Calculated properties

| formula | space group | case | functional | remark | result |
|---|---|---|---|---|---|
| Cd2SSe | Pmn21 | applied [100]–[010] shear of +2.4% | PET-MAD-S 1.6 (machine-learned potential) | - | strain energy 0.749 meV atom⁻¹; τ_shear 0.358 GPa |
| Fe7Ni | C2/m | -1% biaxial strain in the (001) plane | PET-OMat-S (machine-learned potential) | - | strain energy 2.286 meV atom⁻¹; average in-plane normal stress (+ tensile, − compressive) -3.248 GPa |
| KGe3P3 | Pmc21 | +1.2% isotropic strain within the (001) plane | BLYP+D3 | - | strain energy 1.269 meV atom⁻¹; average in-plane normal stress (+ tensile, − compressive) 0.649 GPa |
| TiHfS2Se2 | - | sheet, +0.8% in-plane biaxial strain | DFT-r2SCAN | - | strain energy 1.436 meV atom⁻¹; average in-plane stress (tensile positive) 0.752 N/m |
| RuIrSi4 | R-3m | -0.5% biaxial strain in the (0001) plane | PET-MAD-S 1.6 (machine-learned potential) | doubtful: it relaxed to a cell whose proportions differ from the given one's by over 8% | strain energy 0.791 meV atom⁻¹; average in-plane normal stress (+ tensile, − compressive) -1.632 GPa |
| t-zirconia | - | (001)-plane biaxial strain: -2.4%, cell clamped out of plane | LAK | - | strain energy 26.75 meV atom⁻¹; average in-plane normal stress (+ tensile, − compressive) -15.46 GPa |
| Mo4S6TeSe | - | sheet, +1.5% in-plane biaxial strain | PET-MAD-S 1.6 (machine-learned potential) | - | strain energy 5.774 meV atom⁻¹; average in-plane stress (tensile positive) 1.953 N/m |
| Ru2CaSrO6 | I-42m | (001)-plane biaxial strain: +1%, cell clamped out of plane | SevenNet-l3i5 (machine-learned potential) | - | strain energy 2.407 meV atom⁻¹; average in-plane normal stress (+ tensile, − compressive) 3.165 GPa |